## (331) NdNi4In surface (F-43m, No. 216), spin-unpolarized
r2SCAN results
E_surf: 1.56 J/m^2

## (213) CrIn2SnAs4 surface (I-42m, No. 121)
r²SCAN+rVV10 results
E_surf: 0.79 J/m^2

## (110) MgRh3Be surface (Pm-3m, No. 221)
r²SCAN+rVV10 results
remark: perhaps lowered by a distortion
E_surf: 1.40 J/m^2

## (001) Cd4GeS6 surface (Cc, No. 9)
r2SCAN results
E_surf: 0.46 J/m^2